Simulation summary

ordered Ga$_{0.5}$Al$_{0.5}$N [R3m] / PET-MAD-S 1.6 (machine-learned potential) / formation energy -1.2 eV per atom
SnCd$_2$SeTe$_2$ [P$\bar{3}$m1] / r²SCAN / formation energy -0.4 eV per atom
MgCoO$_2$ [P3m1] / r²SCAN (remark: not the ground state; doubtful: it includes the strain energy of another functional's geometry) / formation energy -2.0 eV per atom
CrS$_2$ [Fd$\bar{3}$m], initial structure: Fd-3m / SevenNet-l3i5 (machine-learned potential) (remark: doubtful: it includes the strain energy of another functional's geometry) / formation energy -0.5 eV per atom
TaW$_3$Si$_8$ [Pmmm] / GGA-PBE / formation energy -0.4 eV per atom
ZrGeSi$_2$O$_8$ [P3m1] / r²SCAN / formation energy -2.8 eV per atom
Cd$_2$MgF$_6$ [P$\bar{3}$m1] / LDA / formation energy -2.9 eV per atom
ordered Ge$_{0.5}$Si$_{0.5}$O$_2$ [I4$_1$md] / vdW-DF2 (remark: doubtful: it includes the strain energy of another functional's geometry) / formation energy -2.0 eV per atom